Simulation summary

[HSE06+D3(BJ)] SnGe2SSe5 (Cm, #8) (remark: doubtful: it includes the strain energy of another functional's geometry): energy of mixing from Sn3SSe5 and Ge3SSe5 in the P31m structure = 15.38 meV/atom